Simulation summary

an O vacancy with added F near the interface of amorphous Al2O3 on amorphous In3GaZn2O8, 0.4 Å into the amorphous In3GaZn2O8 from interface 1 / HISS (remark: one site in one model; a lower structure may be missing; not checked against measurements) / E_reaction (passivation, F₂ reservoir) at E_F = E_midgap of amorphous In₃GaZn₂O₈, negative for exothermic -2.86 eV / DFT reaction energy of HF passivation with 1/2 H₂ by-product, E_F at mid-gap in amorphous In₃GaZn₂O₈ (negative values exothermic) 0.18 eV
gas-phase dissociative ionization e⁻ + P(OMe)2 → P(OMe)⁺ + OCH3 + 2 e⁻ / ωB97M-V//ωB97X-D3(BJ) (remark: not checked against measurements) / thermodynamic threshold (T = 0 K) 11.41 eV
bare TiN(100) following oxygen adsorption, 5.6 × 10¹⁴ cm⁻² O added, 0.71 nm² surface cell / r²SCAN+rVV10 (remark: a rebuilt layer, which a real surface needn't reach; from a provisional projection) / average Ti-N back-bond ICOHP before surface modification (bonds that stay intact, surface Ti that receives 2 added O) -3.39 eV / mean ICOHP of the intact Ti–N back bonds after modification, for surface Ti bonded to 2 added O -5.30 eV
second transition state in the aqueous cleavage of the Si-N bond of SiF2-NH in the ring SiF2NH(SiH2NH)2 (a cluster model of silicon nitride) by acid hydrolysis with H3O⁺, 3 further explicit waters, etchant at 1 mol/L, associative path; at this point: H transfer / B3LYP-D4/C-PCM / Si–N distance to the leaving group 1.746 angstrom / imaginary-mode frequency ν_i (magnitude) 439 cm⁻¹
asymmetric 71° grain boundary (0 0 1)/(-2 0 1) in δ-Ni2Si / LAK + Landauer transport (remark: the same calculation in r2SCAN missed its lab check on pure metals' clean boundaries) / areal resistance 1.71 fΩ m² / electron reflection coefficient R (mean), (0 0 1) side incidence 48.7 % / electron reflection coefficient R (mean), (2̄ 0 1) side incidence 54.3 % / Landauer conductance per unit area 0.3010 ×10¹⁵ S/m²
an isolated pair of neutral Ge and Pt atoms, lowest electronic state found, relative to the separate atoms / scalar-relativistic r²SCAN (remark: not checked against measurements) / potential energy of interaction with the atoms 0.8 Å apart 508.4 eV / potential energy of interaction with the atoms 0.9 Å apart 311.1 eV
amorphous In2O3, O atom (bonded to 3 In; 3.97 Å from the defect) at interstitial H (charge -1; as a hydroxyl; nearest metals In at 2.3 Å, In at 2.6 Å, In at 2.7 Å, In at 2.8 Å and In at 3.0 Å) / r2SCAN (remark: not checked against measurements; a learned potential made the glass; it may ionize in a larger cell; metals trap two of the electrons, and in HSE06 such forms are almost never as stable as charge +1; includes a lasting rearrangement of the glass; without the cell's charged background, about 0.2 eV higher per unit of positive charge; with the core hole its sign may differ) / initial-state ΔBE(O 1s) vs. the O mean in the defect-free film -0.19 eV / defect-induced initial-state shift in the O 1s binding energy of the same atom -0.21 eV
gas-phase reaction Sn(iPr)(NMe2)3 + HF → SnF(NMe2)3 + C3H8 / PBE0-D3(BJ) (remark: not checked against measurements; the barrier from the reactants' complex may be much higher) / enthalpy of activation at 298 K (one step, relative to separated reactants) 83.0 kJ/mol / single-step activation entropy from isolated reactants at T = 298 K, p = 1 bar -148 J/(mol K)
polycrystalline C11b WSi2 interconnect line with a 1 nm nonconducting liner, trench twice as deep as wide, 295 K, diffuse walls, grain length a third of the conductor's width / r²SCAN + a Boltzmann-Landauer line model (remark: not checked against measurements; some of the line model's inputs missed their lab checks; the grain boundaries' resistance may depend on the cell; the grain boundaries' resistance may not be converged; another form of a grain boundary would change it) / line resistance (12 nm trench width) 25900 Ω/μm
reaction Sc(Me-amd)3(g) → Sc(s) + 3 C2H4(g) + 6 HCN(g) + 9/2 H2(g), Me-amd: N,N'-dimethylacetamidinate / optB88-vdW//rev-vdW-DF2 (remark: this method missed its lab check, putting depositions too far uphill) / electronic energy of reaction 16.03 eV / thermodynamic driving force as ΔG of reaction at 200 °C, each gas at 1 bar 5.79 eV / thermodynamic driving force as ΔG of reaction at 300 °C, each gas at 1 bar 4.00 eV / thermodynamic driving force as ΔG of reaction at 400 °C, each gas at 1 bar 2.21 eV
gaseous V(NtBu)(OH)3 / PBE0-D3(BJ) / permanent dipole moment 5.01 D / ε_HOMO -7.87 eV / computed HOMO–LUMO gap 6.56 eV / E_ZPE 441.0 kJ/mol / standard molar entropy at 298 K 445 J/(mol K) / harmonic ν̃ of the most intense IR band 654 cm⁻¹
amorphous indium gallium zinc oxide with an atomic ratio of In:Ga:Zn = 3:1:2, Zn atom (neighbours O at 1.96, 1.96, 1.98 and 2.08 Å; nearest metal In at 2.88 Å; 2.36 Å from the defect) at interstitial H (charge +1; as a hydroxyl; nearest metals Zn at 2.3 Å, Zn at 2.4 Å, In at 2.6 Å, In at 2.6 Å and In at 2.8 Å) / r2SCAN (remark: not checked against measurements; a learned potential made the glass; without the cell's charged background, about 0.2 eV higher per unit of positive charge; with the core hole its sign may differ) / initial-state ΔBE(Zn 1s) vs. the Zn mean in the defect-free film -0.20 eV / defect-induced initial-state shift in the Zn 1s binding energy of the same atom -0.46 eV
Al₃Sc intermetallic, type A step (close-packed edge, {100}-type riser) between (111) terraces, L12 structure, unreconstructed, one layer high, from the vicinal (223) surface with terraces 11.6 Å wide, second lowest-energy edge termination in PBEsol at midway chemical potentials, whose least coordinated atom is Al with 7 neighbours, with 0.33 fewer Sc atoms per period than the crystal and its terraces would have, mean over the Sc atoms with 9 neighbours within 3.46 Å / PBEsol / outward relaxation perpendicular to the vicinal surface relative to the bulk-terminated position -0.03 angstrom / average bond length change relative to bulk -0.9 % / mean energy of the filled d states (E_F set to zero) -1.43 eV
intralayer S interstitial in free-standing monolayer Janus 2H-MoSSe / HSE06 (remark: the same atoms are lower as another defect; not checked against measurements) / formation energy of the neutral defect relative to α-S 5.18 eV
the reaction CH3CH(CH2)CH3* → CH3C(CH2)CH3* + H* on Al-terminated Al3Ti(110) / optB88-vdW//rev-vdW-DF2 (remark: not checked against measurements) / reaction energy for separately adsorbed reactants and products 0.37 eV
Ir in Fm3̄m, Mo on a lattice site (Mo_Ir) / r²SCAN + defect scattering theory (remark: spin-orbit coupling would change it) / residual resistivity per atomic percent in the dilute limit 1.86 μΩ cm per at.%